Simulation summary

DFT (r2SCAN) predicts that interstitial Ar in ScAl (Pm-3m) (most stable site, Ar next to 2 Al and 4 Sc, host Al displaced off the lattice sites, Ar taken from Ar gas) (remark: not checked against measurements) has a heat of solution without zero-point correction of 7.50 eV and a solution energy E_sol including zero-point energy of 7.54 eV. PBEsol on r2SCAN geometries gives Nb at the Ti position in TaTiN₂ (I4₁/amd) (atomically ordered alloy) (remark: not checked against measurements) a solution energy of Nb relative to bulk Nb and bulk Ti of 1.95 eV. DFT (r2SCAN) gives interstitial N in TaSi2 (P6222) (most stable site, N next to 2 Si and 1 Ta, N taken from NH3 with release of H2) (remark: not checked against measurements) a heat of solution without zero-point correction of 2.76 eV and a solution energy E_sol including zero-point energy of 2.36 eV. RPBE on rescaled r2SCAN geometries predicts that interstitial B in Nb (Im-3m) (most stable site, B next to 6 Nb, B taken from B2H6 with release of H2) (remark: the same calculation in r2SCAN missed its lab check on heats of solution) has a heat of solution without zero-point correction of 0.15 eV and a heat of solution with the ZPE correction calculated in r2SCAN of -0.17 eV. optB86b-vdW on r2SCAN geometries predicts that Na at the Ru position in Al₃Ru₂ (I4/mmm) (remark: not checked against measurements) has a solution energy of Na relative to bulk Na and bulk Ru of 3.31 eV. r2SCAN+rVV10 on r2SCAN geometries predicts that an additional Be atom in porous low-k organosilicate (SiCOH) containing two CH3 groups for every three Si (charge state +1, EF at midgap, averaged over the lowest-energy site of each cell) (remark: not checked against measurements; the glass is a bond-switching model) has an E_sol (ref. bulk Be) of 1.94 eV and a solution energy relative to a free beryllium atom of -1.94 eV. RPBE on r2SCAN geometries gives Zr at the Ir position in iridium oxide (P4₂/mnm) (remark: not checked against measurements) a solution energy of Zr relative to bulk Zr and bulk Ir of -6.86 eV. DFT (r2SCAN) gives C bound to the Ti vacancy in titanium disilicide (Cmcm) (C coordinated by 3 Si and 2 Ti, vacancy formation energy included, C from CH₄ releasing H₂, removed Ti referenced to elemental Ti) (remark: not checked against measurements) a heat of solution without zero-point correction of 6.08 eV and a solution energy E_sol including zero-point energy of 5.54 eV. rev-vdW-DF2 on r2SCAN+rVV10 geometries predicts that one H2 molecule in amorphous GeSe2 (at one cell's lowest site, centred 3.45 Å from the nearest atom of the undisturbed glass, closest contact H to Se 3.25 Å) (remark: not checked against measurements; a learned potential made the glass) has a solution energy E_sol (gas-phase reference, negative = bound) of -0.13 eV. PBEsol on r2SCAN geometries predicts that Re at the Ni position in dinickel silicide (Pnma) (most stable of the symmetry-inequivalent sites) (remark: not checked against measurements) has a solution energy of Re relative to bulk Re and bulk Ni of 1.16 eV. DFT (r2SCAN) predicts that Bi at the Rh position in rhodium aluminide (Pm3̄m) (rich limits from the elemental reference phases or the onset of spontaneous vacancy formation, neglecting secondary compound phases) (remark: not checked against measurements; may not be converged with the cell's size) has a solution energy of Bi under Rh-rich conditions, relative to bulk Bi of 6.65 eV and a solution energy of Bi under Al-rich conditions, relative to bulk Bi of 4.87 eV. PBEsol on rescaled r2SCAN geometries gives B bound to the Ta vacancy in tantalum nitride (P6̄2m) (energetically preferred inequivalent Ta site, B surrounded by 2 N, with vacancy formation, μ(B) set by B₂H₆ giving off H₂, removed Ta relative to the element) (remark: not checked against measurements) a heat of solution without zero-point correction of 3.99 eV and a heat of solution with the ZPE correction calculated in r2SCAN of 3.66 eV. PBEsol on r2SCAN geometries predicts that Ge at the Ta position in tantalum diboride (P6/mmm) (remark: not checked against measurements) has a solution energy of Ge relative to bulk Ge and bulk Ta of 4.62 eV. RPBE on r2SCAN geometries gives Be at the Ti position in titanium carbide (Fm3̄m) (remark: not checked against measurements) a solution energy of Be relative to bulk Be and bulk Ti of 4.63 eV. RPBE on r2SCAN geometries predicts that Rh at the C position in titanium silicon carbide (P6₃/mmc) (remark: not checked against measurements) has a dissolution energy of Rh with bulk Rh and diamond as reference states of 4.55 eV. PBEsol on r2SCAN geometries gives one excess La atom in hydrogenated a-SiCN at 21 at.% H (charge state +1, EF at midgap, averaged over the lowest-energy site of each cell) (remark: not checked against measurements; the glass is a bond-switching model; the guest binds to a flaw of the glass in some cells; the glass settled further in some cells) an E_sol (ref. bulk La) of -3.65 eV and a solution energy relative to a free lanthanum atom of -8.40 eV.